Formula  Space group  Functional  Rigidity modulus [GPa]  E [GPa]  Poisson's ratio  Mass density [g/cm³]  B [GPa]  Universal anisotropy index A^U  expt.
LaY2Au2Zn2Si4  Immm  r2SCAN  61.4  153  0.25  7.29  99.5  0.10  -
chromium(II,III) fluoride  C2/c  r2SCAN+U  33.3  81.1  0.22  3.70  43.9  3.7  -
Y6SbTe3S2  C2/m  r2SCAN+rVV10  40.8  103  0.27  5.80  74.1  1.6  -
tantalum tungsten molybdenum silicide Ta2WMo2Si3  Ibam  r2SCAN  134  342  0.27  11.5  248  0.15  -
Ba2GaAsTe5  Pnma  r2SCAN+rVV10  15.0  37.7  0.26  5.59  25.9  0.79  -
strontium iridium oxide SrIrO4  Cmc21  r2SCAN  46.5  123  0.32  7.19  101  3.2  -
manganese palladium platinum arsenide MnPdPt4As  P4/mmm  r2SCAN  71.2  191  0.34  15.3  200  0.40  -
copper aluminum selenide CuAl5Se8  C2  r2SCAN  27.2  68.1  0.25  4.12  45.4  0.84  -
AgCrTeF2  P4/mmm  r2SCAN  35.6  91.8  0.29  6.00  60.7  3.6  -
ordered Sn0.5Ge0.5F3  C2/c  r2SCAN  18.3  43.1  0.18  4.61  21.8  2.3  -
ordered Mg0.5Cd0.5S  Pna21  r2SCAN  18.8  51.0  0.36  3.48  60.0  0.11  -
intermetallic Hf2NbGa  P4/mmm  r2SCAN  43.3  116  0.34  11.3  125  2.4  -
quadruple perovskite AgCu3V4O12  -  r2SCAN  115  297  0.30  6.05  242  0.23  -
ordered CuSiAs0.5P1.5  C2  r2SCAN  23.9  66.3  0.38  3.99  92.9  3.0  -
intermetallic Sc2NiCu  P4/mmm  r2SCAN  43.2  114  0.32  5.42  105  0.03  -
molybdenum gallium aluminum silicide Mo12Ga2AlSi  Pmmm  r2SCAN  133  339  0.27  9.34  247  0.17  -
HfTa2Ru  Immm  r2SCAN  99.3  256  0.29  15.2  204  0.07  -
half-Heusler HfRhBi  -  r2SCAN  56.8  150  0.32  12.6  139  0.00  -
scandium tantalum nitride ScTaN2  P63/mmc  r2SCAN  211  511  0.21  9.83  293  0.01  -
intermetallic Sc4Mg3Sn  R-3m  r2SCAN  30.5  78.0  0.28  3.41  58.8  6.0  -
intermetallic YGa2  I41/amd  r2SCAN  56.5  138  0.22  6.06  83.1  0.18  -
Ti3NbRu4  Pmmm  r2SCAN  112  291  0.29  9.01  236  0.27  -
BaGeSe3  C2/m  r2SCAN+rVV10  10.1  27.3  0.35  5.07  28.8  4.1  BaGeSe3 (orthorhombic): density 4.93 g/cm³ (calculated from lattice parameters)
sodium aluminum phosphide Na3AlP2  Ibam  r2SCAN  17.9  44.6  0.25  1.96  28.3  0.65  density 1.94 g/cm³ (orthorhombic, calculated from X-ray cell)
intermetallic SrRuSn4  I4/mcm  r2SCAN  32.8  81.4  0.24  6.86  49.4  0.55  -
Mg4Rh2PdAu  R-3m  r2SCAN  60.7  155  0.28  8.18  117  0.38  -
HfNiRuZn  Pmmm  r2SCAN  77.5  204  0.32  11.7  185  0.82  -
intermetallic Sc3PdAl3Sn2  P-62m  r2SCAN  52.4  132  0.26  5.27  92.4  0.41  -
intermetallic ZrRhIn5  P4/mmm  r2SCAN  39.1  103  0.32  8.42  93.8  0.12  -
intermetallic SrScPd2Al  I-4m2  r2SCAN  22.3  60.9  0.36  5.68  74.2  0.40  -
intermetallic BaSrCuAl  R3m  r2SCAN+rVV10  4.3  11.8  0.37  3.68  15.3  3.1  -
Ru6Al5Ge  Cmmm  r2SCAN  120  306  0.28  8.49  227  0.07  -